Simulation summary

Compound & System & Functional & Remark & +3/+2 CTL referenced to the VBM of amorphous InGa$_{3}$Zn$_{2}$O$_{8}$ [eV] \\
\hline
substitutional C on an O site with added H near the amorphous HfO$_{2}$/amorphous InGa$_{3}$Zn$_{2}$O$_{8}$ interface & 1.9 Å into the amorphous InGa3Zn2O8 from interface 1 & HISS & one site in one model; one charge is only metastable; the passivant doesn't stay bonded at the defect; includes a wider rearrangement of the stack; a lower state of another sort isn't counted; its depth differs with its charge; the same calculation in HSE06 missed its lab check & 5.34 \\